Task: estimate the PET-OMat-S (machine-learned potential) result for Co3MnNi2Pt2 (P-4m2).
Answer: elastic constant C44 119.1 GPa, Poisson's ratio (Hill average) 0.257, longitudinal speed of sound in a polycrystal 4.582 km/s, transverse speed of sound in a polycrystal 2.622 km/s and elastic Debye temperature 374.4 K

Task: estimate the GGA-PBEsol result for Zn5CdSiO8 (Immm).
Answer: volume 10.6 Å³ per atom

Task: estimate the DFT-LDA result for As2TeSeBr2 (P1).
Answer: volume 26.4 Å³ per atom

Q: What does PET-MAD-S 1.6 (machine-learned potential) give for Au4BaSb2 (R-3m)?
A: The elastic constant C11 is 88.14 GPa, the elastic constant C12 is 79.29 GPa, the elastic constant C13 is 41.70 GPa, the elastic constant C33 is 75.33 GPa and the elastic constant C44 is -5.90 GPa.

Q: What does r²SCAN give for Cu2Pd6Zn (Fmmm)?
A: The elastic Debye temperature is 306.2 K.

Q: What does r²SCAN give for Ba5Zn6 (P-6m2)?
A: The elastic constant C33 is 37.85 GPa, the elastic constant C44 is 12.16 GPa, the Poisson's ratio (Hill average) is 0.306, the longitudinal speed of sound in a polycrystal is 2.660 km/s, the transverse speed of sound in a polycrystal is 1.408 km/s and the elastic Debye temperature is 149.1 K.

Task: estimate the PET-OMAD-S (machine-learned potential) result for V7Ir (Im-3m).
Answer: lowest optical phonon at the zone centre (negative if imaginary) 175.4 cm⁻¹

Q: What does r²SCAN give for AuInNi4 (C2/m)?
A: The energy of formation is 0.02 eV per atom.